{"compound": "titanium monoaluminide (TiAl)", "space_group": "P4/mmm, tetragonal", "system": "CuAu-type (L1₀), relaxed shear in the (111)[1-10] slip system", "method": "DFT-r2SCAN", "remark": "not checked against measurements; run without spin, though a magnetic state lies lower at the highest stress", "engineering shear strain γ_m corresponding to the stress maximum [%]": 21}
{"compound": "tantalum mononitride (TaN)", "space_group": "P-62m, hexagonal", "system": "ε phase, shear on (11-20) toward [0001] with the other five stress components relaxed", "method": "RPBE", "remark": "not checked against measurements", "engineering shear strain γ_m corresponding to the stress maximum [%]": 17.5}